Computed values

Calculations on P63/mcm Zr5Ge3(10-10) on Fm-3m ThO2(110), fit 2 with r²SCAN+rVV10 with HSE06 band edges (remark: this method failed a lab check: a barrier's change between two metals on one substrate) yield an n-type Schottky barrier height of 1.07 eV and a p-type Schottky barrier height of 4.96 eV.
Calculations on Tb on AlGaAs2(001) with r²SCAN with HSE06 band edges (remark: this method failed a lab check: a barrier's change between two contacts on one III–V crystal; this method failed a lab check: a barrier's change between two nitrides or other such compounds on Si or Ge; 4f levels left out) yield an n-type Schottky barrier height of 0.364 eV and a p-type Schottky barrier height of 1.37 eV.
Calculations on hexagonal Zn(0001) on a cubic ZnS(110) substrate, lattice match 4 with r²SCAN+rVV10 with HSE06 band edges (remark: this method failed a lab check: a barrier's change between two metals on one substrate) yield an n-type Schottky barrier height of 1.47 eV and a p-type Schottky barrier height of 1.93 eV.
Calculations on the 1L-WSe₂/TiS₂ interface with r²SCAN+rVV10 with HSE06 band edges (remark: this method failed a lab check: a barrier's change between two contacts, against spectra) yield an n-type Schottky barrier height of 1.87 eV and a p-type Schottky barrier height of -0.123 eV.